Calculated properties

formula & space group & case & method & remark & result \\
\hline
cubic Ni-Al compound NiAl & Pm$\bar{3}$m & randomly placed Sn atoms on Al sites, 11.8 per 100 lattice sites, or 24% of the Al sites & r2SCAN on PBEsol geometries & - & Fermi-level DOS per atom 0.32 states/(eV atom) \\
amorphous Ru45Si30N25 & - & melt-quenched & r2SCAN on PBEsol geometries & its elements have begun to separate, so it may depend on the cell's size; not fully relaxed; a learned potential made the glass & g(E$_{F}$) 0.45 states/(eV atom) \\
tetragonal Cu-Al compound CuAl$_{2}$ & I4/mcm & free-standing 4.8 nm thick (110) film, 45 atomic layers, both faces Al-terminated and cut 1.35 Å above the next Al layer & PBEsol on rescaled r2SCAN geometries & - & Fermi-level DOS per atom 0.344 states/(eV atom) \\
cubic Al-Sc compound Al$_{3}$Sc & Pm$\bar{3}$m & randomly placed Si atoms on Al sites, 2.9 per 100 lattice sites, or 4% of the Al sites & LDA on PBEsol geometries & - & Fermi-level DOS per atom 0.36 states/(eV atom) \\
NbAs & I41md & free-standing 2.95 nm thick (001) film, 20 atomic layers, unlike faces with the top one Nb-terminated, with 8.3 O atoms/nm² adsorbed in an ordered layer on the top face & r2SCAN & - & Fermi-level DOS normalized per conductor atom 0.165 states/(eV atom) \\
cubic Al-Sc compound Al$_{2}$Sc & Fd$\bar{3}$m & free-standing 0.5 nm thick (100) film, 5 atomic layers, both faces Al-terminated & PBEsol on rescaled r2SCAN geometries & - & Fermi-level DOS per atom 0.398 states/(eV atom) \\
orthorhombic nickel silicide (NiSi) & Pnma & randomly placed Zr atoms on Si sites, 6.2 per 100 lattice sites, or 12% of the Si sites & LDA on PBEsol geometries & many defects may have changed form on relaxing; a cell changed shape, which a film might not allow & Fermi-level DOS per atom 0.34 states/(eV atom) \\
hexagonal Re & P6$_{3}$/mmc & free-standing 0.74 nm diameter [0001] nanowire, 13 atoms per repeat & PBEsol on rescaled r2SCAN geometries & - & Fermi-level DOS per atom 1.03 states/(eV atom) \\
WC & P-6m2 & free-standing 1.28 nm thick (0001) film, 9 atomic layers, both faces W-terminated, with 6.8 F atoms/nm² adsorbed in an ordered layer on the top face & r2SCAN & - & Fermi-level DOS normalized per conductor atom 0.193 states/(eV atom) \\
cubic W & Im$\bar{3}$m & randomly placed Pd atoms on W sites, 12.0 per 100 lattice sites & LDA on PBEsol geometries & - & Fermi-level DOS per atom 0.64 states/(eV atom) \\
Ta & Im-3m & randomly placed Mo atoms on Ta sites, 6.0 per 100 lattice sites & LDA on PBEsol geometries & - & Fermi-level DOS per atom 1.1 states/(eV atom) \\
cubic Rh & Fm$\bar{3}$m & free-standing 3.08 nm thick (111) film, 14 atomic layers, with 8 H atoms/nm² adsorbed in an ordered layer on the top face & PBEsol on rescaled r2SCAN geometries & functionals differ widely on its moments & Fermi-level DOS normalized per conductor atom 1.34 states/(eV atom) \\
Ti & P63/mmc & free-standing 3.94 nm thick (0001) film, 17 atomic layers & PBEsol on rescaled r2SCAN geometries & functionals differ widely on its moments & Fermi-level DOS per atom 1.09 states/(eV atom) \\
cubic Ir & Fm$\bar{3}$m & free-standing 3.11 nm thick (111) film, 14 atomic layers, with 7.8 N atoms/nm² adsorbed in an ordered layer on the top face & RPBE on rescaled r2SCAN geometries & - & Fermi-level DOS normalized per conductor atom 1.04 states/(eV atom) \\
cubic ruthenium silicide (RuSi) & Pm$\bar{3}$m & free-standing 3.06 nm thick (100) film, 21 atomic layers, both faces Si-terminated & PBEsol + non-self-consistent spin-orbit coupling on rescaled r2SCAN geometries & - & Fermi-level DOS per atom 0.265 states/(eV atom) \\
cubic zirconium nitride (ZrN) & Fm$\bar{3}$m & randomly placed Ti atoms on Zr sites, 12.0 per 100 lattice sites, or 24% of the Zr sites & PBEsol & - & Fermi-level DOS per atom 0.36 states/(eV atom) \\